DFT results

Crystal  Space group  Case  Method  Substitution energy [eV]
NbRu3Si2  P4/mmm, No. 123  substitutional Ta on the Nb site (TaNb), 1 in 4  DFT (PBEsol)  -0.13